Simulation summary

- TlMo3Te3 (P63/m, No. 176): GGA-PBEsol lattice parameter a 9.422 angstrom, c-axis lattice parameter 4.562 angstrom, density ρ 8.285 g/cm^3, mean nearest-neighbour distance 2.835 angstrom, shortest Te–X distance (X in the first shell) 2.804 angstrom, maximum distance from Te to its first-shell neighbors 2.854 angstrom [experiment: a = 9.428, c = 4.583 Å (Tl2Mo6Se6 type, single crystal, X-ray diffraction)]
- HgCd2Mg2S5 (R3m, No. 160), -0.75% uniaxial strain along [0001]: GGA-PBEsol lattice parameter a 4.097 angstrom, c-axis lattice parameter 49.44 angstrom, density ρ 4.397 g/cm^3, mean nearest-neighbour distance 2.482 angstrom, shortest S–X distance (X in the first shell) 2.438 angstrom, maximum distance from S to its first-shell neighbors 2.538 angstrom
- Hf8C3N3 (C2/m, No. 12), -1% biaxial strain in the (001) plane: r²SCAN lattice parameter a 10.16 angstrom, lattice parameter b 4.514 angstrom, c-axis lattice parameter 9.157 angstrom, density ρ 13.25 g/cm^3, mean nearest-neighbour distance 2.226 angstrom, shortest Hf–X distance (X in the first shell) 2.176 angstrom
- Al6AgCo (P-6m2, No. 187): GGA-PBE lattice parameter a 4.323 angstrom, c-axis lattice parameter 7.942 angstrom, density ρ 4.245 g/cm^3, mean nearest-neighbour distance 2.495 angstrom
- FeNaAs2O7 (C2, No. 5): PBE+U lattice parameter a 6.951 angstrom, lattice parameter b 8.660 angstrom, c-axis lattice parameter 4.793 angstrom, conventional unit-cell parameter β 101.6 deg
- elemental selenium (Se) (P3121, No. 152), -0.75% biaxial strain in the (0001) plane: PBE+D3(BJ) lattice parameter a 4.013 angstrom, c-axis lattice parameter 5.154 angstrom, density ρ 5.472 g/cm^3, mean nearest-neighbour distance 2.449 angstrom, shortest Se–X distance (X in the first shell) 2.449 angstrom, maximum distance from Se to its first-shell neighbors 2.449 angstrom [experiment: unstrained Se (grey, hexagonal (A8), P3121): a = 4.364, c = 4.959 Å (293 K); unstrained Se (metallic, P3121): density = 4.79 g/cm³ (298 K)]
- Sn3SiGe4 (P3m1, No. 156), +3% uniaxial strain along [0001]: GGA-PBE lattice parameter a 4.231 angstrom, c-axis lattice parameter 14.63 angstrom, density ρ 4.942 g/cm^3, mean nearest-neighbour distance 2.609 angstrom, shortest Sn–X distance (X in the first shell) 2.648 angstrom, maximum distance from Sn to its first-shell neighbors 2.793 angstrom
- Ni8PtFe3 (Pmmm, No. 47), +3% biaxial strain in the (100) plane: GGA-PBEsol lattice parameter a 3.412 angstrom, lattice parameter b 3.648 angstrom, c-axis lattice parameter 10.90 angstrom, density ρ 10.18 g/cm^3, mean nearest-neighbour distance 2.464 angstrom, shortest Ni–X distance (X in the first shell) 2.454 angstrom
- GeSi2N4 (P21/m, No. 11), -1% biaxial strain in the (001) plane: GGA-PBE lattice parameter a 7.715 angstrom, lattice parameter b 2.956 angstrom, c-axis lattice parameter 7.849 angstrom, density ρ 3.931 g/cm^3, mean nearest-neighbour distance 1.753 angstrom, shortest Ge–X distance (X in the first shell) 1.825 angstrom
- Ga2Al2GeO8 (Cm), +1.6% biaxial strain in the (001) plane: GGA-PBE lattice parameter a 12.35 angstrom, lattice parameter b 3.043 angstrom, c-axis lattice parameter 9.356 angstrom, density ρ 4.566 g/cm^3, mean nearest-neighbour distance 1.852 angstrom, shortest Al–X distance (X in the first shell) 1.788 angstrom
- ZrHf3N4 (Cmmm, No. 65), +1.5% biaxial strain in the (001) plane: GGA-PBEsol lattice parameter a 6.470 angstrom, lattice parameter b 9.151 angstrom, c-axis lattice parameter 3.153 angstrom, density ρ 12.15 g/cm^3, mean nearest-neighbour distance 2.249 angstrom, shortest N–X distance (X in the first shell) 2.225 angstrom
- SnSb (Pmna), -3% biaxial strain in the (001) plane: GGA-PBEsol lattice parameter a 5.821 angstrom, lattice parameter b 11.41 angstrom, c-axis lattice parameter 3.231 angstrom, density ρ 7.446 g/cm^3, mean nearest-neighbour distance 2.973 angstrom, shortest Sn–X distance (X in the first shell) 2.950 angstrom [experiment: unstrained SnSb (phase not stated): density = 6.94 g/cm³]
- beryllium (Be) (P63/mmc, No. 194), at 16 GPa: GGA-PBEsol lattice parameter a 2.174 angstrom, c-axis lattice parameter 3.445 angstrom, density ρ 2.123 g/cm^3, mean nearest-neighbour distance 2.131 angstrom, shortest Be–X distance (X in the first shell) 2.131 angstrom, maximum distance from Be to its first-shell neighbors 2.174 angstrom [experiment: Be (hcp, P63/mmc) at ambient pressure: a = 2.286, c = 3.587 Å (single crystal, 293 K, 99.0% Be, X-ray diffraction); Be (α, P63/mmc) at ambient pressure: density = 1.85 g/cm³]
- Bi4S3Te3 (C2/m, No. 12), at 3 GPa: r2SCAN+D3(BJ) lattice parameter a 19.95 angstrom, lattice parameter b 4.131 angstrom, c-axis lattice parameter 7.040 angstrom, density ρ 7.554 g/cm^3, mean nearest-neighbour distance 2.829 angstrom
- Hf2Ba2Se3Te3 (P-6m2, No. 187), at 2 GPa: GGA-PBE lattice parameter a 7.424 angstrom, c-axis lattice parameter 6.410 angstrom, density ρ 6.792 g/cm^3, mean nearest-neighbour distance 2.933 angstrom, shortest Hf–X distance (X in the first shell) 2.669 angstrom, maximum distance from Hf to its first-shell neighbors 3.343 angstrom
- Ti3NbO8 (C222, No. 21): GGA-PBEsol lattice parameter a 5.426 angstrom, lattice parameter b 9.556 angstrom, c-axis lattice parameter 5.428 angstrom, density ρ 4.301 g/cm^3, mean nearest-neighbour distance 1.951 angstrom